Simulation summary

NiVO3 in P-1 by r2SCAN+U and HSE06 -> strongest infrared line 490 cm-1, strongest infrared line's intensity 844 km/mol, total infrared intensity 5426 km/mol, highest polar longitudinal frequency 835 cm-1
cubic SrCl<sub>2</sub> by r2SCAN+rVV10 and r2SCAN -> strongest infrared line 147 cm-1, strongest infrared line's intensity 452 km/mol, total infrared intensity 452 km/mol, highest polar longitudinal frequency 233 cm-1 [experimental value: zone-centre LO phonon 223 cm⁻¹ (fluorite, single crystal, 300 K, infrared reflectivity)]